Simulation summary

Within PBE+U, monoclinic AgMnBO3 (space group C2/c) is found to have a ΔE_f of -1.93 eV atom⁻¹.
Within MACE-MPA-0 (machine-learned potential), orthorhombic Ta3W5 (space group Pmmm) is found to have a ΔE_f of -0.09 eV atom⁻¹.
trigonal Ti3W3Al2C4 (space group P-3m1) was studied in LDA (remark: doubtful: it includes the strain energy of another functional's geometry), where its ΔE_f equals -0.54 eV atom⁻¹.
Within MACE-MPA-0 (machine-learned potential), Zr2SnO3 (space group P-6m2) (remark: doubtful: it relaxed to a cell whose proportions differ from the given one's by over 8%) is found to have a ΔE_f of -2.14 eV atom⁻¹.